Calculated properties

We ran DFT-PBEsol on a (10-10)-oriented intermetallic Sc2Au3In surface (#164) (4.1-Å-thick slab) and found that its surface energy is 1.31 J/m^2.
We ran DFT-HSE06 on a (100) film of YPd2Si2 (about 8 Å thick, with Ni for the outermost Pd) and found that its calculated band gap Eg is 0.00 eV.
When a (1 0 0)-oriented α-Mg2C3 surface (15.8-Å-thick slab) is calculated with DFT (LDA), the calculated minimum direct energy gap is 1.493 eV.
We ran DFT-PBEsol on a (1 1 0)-oriented ordered Ba0.5Sr0.5 surface (#227) (10.1-Å-thick slab) (remark: doubtful) and found that its D(E) averaged from about 0.2 eV below to about 0.2 eV above EF is 1.227 states/eV per atom.
When a neutral Zn-site vacancy (V_Zn) in ZnWF6 (zinc tungsten fluoride) (#148) (32 atoms per supercell) is calculated with GAM, the D(E) averaged from about 0.4 eV below to about 0.4 eV above EF is 0.836 states/eV per atom.
We ran DFT (LDA) on a Rh atom occupying a Co lattice site (Rh_Co) (6-fold site) in intermetallic Co2Al5 (#194) (sublattice concentration 1/8) (remark: doubtful: it includes the strain energy of another functional's geometry) and found that its energy of substitution is -0.40 eV.
We ran r2SCAN+D3(BJ)-ATM on LiSnS2 (R-3m) and found that its D(E) averaged from about 0.2 eV below to about 0.2 eV above EF is 0.340 states/eV per atom and its average vF is 5.074 10⁵ m/s.
We ran MACE-MPA-0 (machine-learned potential) on the (0001) surface of MgMn2F6 (magnesium manganese fluoride) (#148) (5.1-Å-thick slab) and found that its surface energy is 0.10 J/m^2.